First-principles data

Calculations on a neutral vacant gallium site (Va_Ga) (site 1 of 2) in ordered In0.5Ga0.375Al0.125P [Cm] (32-site supercell, all Δμ = 0 relative to the elemental phases) with r²SCAN+rVV10 (remark: doubtful) yield a formation energy of 4.50 eV.
With r²SCAN+rVV10, we obtain for a neutral vacant scandium site (Va_Sc) (next to 1 Co, 4 Pd, 6 Sc and 3 Zn) in ZnPd2CoSc4 [R-3m] (32-site supercell, all Δμ = 0 relative to the elemental phases) a formation energy of 2.28 eV.